Simulation summary

r2SCAN+rVV10 predicts that the reaction O-H* + O-As(NMe2)2* → (O)2As(NMe2)* + HNMe2 (later ligand exchange; following O-H* + As(NMe2)3 → O-As(NMe2)2* + HNMe2; the grafted As is bonded to one O of the surface) on a-SiO2 at a surface coverage of 4.1 OH/nm² (simulation box cross-sectional area: 1.45 nm2) (remark: one patch of a glass that a learned potential made; the saddle covers only part of the step; charges from the smooth valence density) has a transition-state Bader charge of the reacting oxygen atom of -1.46 e, a transition-state Bader charge of the reacting hydrogen atom of 0.46 e, a transition-state Bader charge of the reacting arsenic atom of 1.65 e and a transition-state Bader charge of the reacting nitrogen atom of -1.14 e.